Calculated properties

crystal & case & theory & remark & O-O bond length [Å] & highest harmonic wavenumber of the defect's atoms, with the host held [cm-1] & mean Bader charge of that O [e] \\
\hline
O interstitial in amorphous InGaZnO4 & charge 0, as a peroxide ion, with O bonded to Ga at 1.86 Å, Ga at 2.25 Å, and O bonded to Zn at 1.92 Å & DFT-r2SCAN & a learned potential made the glass & 1.496 & 860 & -0.71 \\
interstitial molecular O2 in amorphous indium gallium oxide (In:Ga = 1:1) & charge -1, as a superoxide ion, with O bonded to In at 2.20 Å, and O bonded to In at 2.20 Å & DFT-r2SCAN & a learned potential made the glass & 1.311 & 1236 & -0.39 \\